Calculated properties

Task: estimate the TM result for triclinic AlInAu2S2Se2 in P1.
Answer: hole effective mass (harmonic mean over directions) 1.189 m₀

Q: What does PBEsol give for tetragonal AgK5O2Te in P4/mmm?
A: The hole effective mass (harmonic mean over directions) is 1.796 m₀, the Voigt–Reuss–Hill shear modulus is 11.22 GPa, the Hill Young's modulus E_H is 29.13 GPa, the elastic tensor component C11 is 43.73 GPa, the elastic tensor component C12 is 8.75 GPa and the elastic tensor component C13 is 15.26 GPa.

Q: What does LDA give for tetragonal MgLaAsO in P4/nmm (remark: doubtful)?
A: The hole effective mass (harmonic mean over directions) is 0.429 m₀.

Q: What does r²SCAN+D3(BJ) give for tetragonal GaBa2O3Cl in P4/nmm?
A: The hole effective mass (harmonic mean over directions) is 1.686 m₀.

Q: What does PBEsol give for monoclinic Cu4Cs4Te3Se in Cm (remark: doubtful)?
A: The hole effective mass (harmonic mean over directions) is 0.516 m₀.

Task: estimate the r2SCAN result for tetragonal AuK2Cs2Cl3 in P4/mmm.
Answer: hole effective mass (harmonic mean over directions) 0.979 m₀, frequency of the highest optical mode at Γ in the computed cell 138.5 1/cm and mixing energy relative to K4AuCl3 and Cs4AuCl3 in the Pm-3m structure 35.46 meV per atom

Q: What does r²SCAN+rVV10 give for K3Cd2Cl7 in I4/mmm (remark: doubtful)?
A: The hole effective mass (harmonic mean over directions) is 1.785 m₀.

Q: What does LDA give for Pb3ZnSe2Te2 in Amm2?
A: The hole effective mass (harmonic mean over directions) is 0.406 m₀, the Voigt–Reuss–Hill shear modulus is 19.37 GPa, the Hill Young's modulus E_H is 50.39 GPa, the polycrystalline Poisson's ratio ν (Hill average) is 0.301, the polycrystalline longitudinal sound velocity is 2.932 km s⁻¹ and the transverse sound velocity v_t of the polycrystalline aggregate is 1.565 km s⁻¹.

Task: estimate the HSE06 result for rhombohedral HgPbNa2Cl6 in R3.
Answer: hole effective mass (harmonic mean over directions) 1.276 m₀

Task: estimate the optB86b-vdW result for Mg3Zn2HgS6 in P3m1.
Answer: hole effective mass (harmonic mean over directions) 0.499 m₀

Q: What does r2SCAN give for tetragonal FeLiI4 in I-4 (remark: not the ground state)?
A: The hole effective mass (harmonic mean over directions) is 0.895 m₀ and the highest spin magnetic moment among all atomic sites is 3.789 μ_B.

Task: estimate the SCAN+rVV10 result for orthorhombic ZnCu2SiS2Se2 in Fmm2.
Answer: hole effective mass (harmonic mean over directions) 0.463 m₀

Task: estimate the HISS result for MoCdInF6 in P312.
Answer: hole effective mass (harmonic mean over directions) 2.275 m₀ and highest spin magnetic moment among all atomic sites 2.035 μ_B

Q: What does PBEsol give for triclinic Ag4Y3LaTe8 in P1?
A: The hole effective mass (harmonic mean over directions) is 0.358 m₀, the Voigt–Reuss–Hill shear modulus is 20.35 GPa, the Hill Young's modulus E_H is 52.99 GPa, the frequency of the highest optical mode at Γ in the computed cell is 184.3 1/cm, the mixing energy relative to YAgTe2 and LaAgTe2 in the P212121 structure is 2.913 meV per atom and the polycrystalline Poisson's ratio ν (Hill average) is 0.302.

Q: What does MS-PBEl give for tetragonal CaLi2OS in P4/mmm?
A: The hole effective mass (harmonic mean over directions) is 0.778 m₀.

Task: estimate the r²SCAN+D3(BJ) result for rhombohedral BeRbK3Sb2 in R3m (remark: doubtful).
Answer: hole effective mass (harmonic mean over directions) 1.987 m₀